{"formula": "Ba₂SnSeS₆", "sg": "Pmn2₁, #31", "xc": "PBEsol", "volume [Å³ per atom]": 24.4}
{"formula": "CoB", "sg": "Pnma, #62", "case": "+1.5% biaxial strain in the (100) plane", "xc": "AM05", "reflectance at 589 nm [%]": 61.17, "refractive index at 589 nm": 2.744, "extinction coefficient at 589 nm": 3.775, "refractive index at 193 nm": 2.086, "extinction coefficient at 193 nm": 1.964}
{"formula": "BeO", "sg": "P4₂/mnm, #136", "case": "+3% biaxial strain in the (100) plane", "xc": "SCAN", "hole mass (harmonic mean over directions) [m_e]": 1.411, "median energy of the optical transitions [eV]": 14.80, "energy relative to the unstrained cell [meV/atom]": 16.50, "mean in-plane stress, positive in tension [GPa]": 12.66}
{"formula": "MnBeZn₂S₄", "sg": "I4̄2m, #121", "xc": "PET-OMat-S (machine-learned potential)", "elastic constant C44 [GPa]": 44.04, "Poisson's ratio (Hill average)": 0.298, "longitudinal speed of sound in a polycrystal [km/s]": 5.692, "transverse speed of sound in a polycrystal [km/s]": 3.052, "elastic Debye temperature [K]": 380.9}
{"formula": "MoS₂", "sg": "R3̄m, #166", "xc": "r2SCAN+D3(BJ)", "elastic constant C13 [GPa]": 17.10, "elastic constant C33 [GPa]": 63.87, "elastic constant C44 [GPa]": 18.39, "Poisson's ratio (Hill average)": 0.175}
{"formula": "Sc₄GeTe₃", "sg": "Pm3̄m, #221", "case": "Immm order with 50% unlike pairs", "xc": "r2SCAN", "volume [Å³ per atom]": 24.4}
{"formula": "TiZrSe2Te2", "sg": "C2/m", "xc": "r2SCAN+D3(BJ)", "formation energy [eV per atom]": -1.17}
{"formula": "Mo₄Pd₄AgAu₃", "sg": "C2, #5", "xc": "PBEsol", "density of states within about 0.4 eV of the Fermi level [states/eV per atom]": 0.795}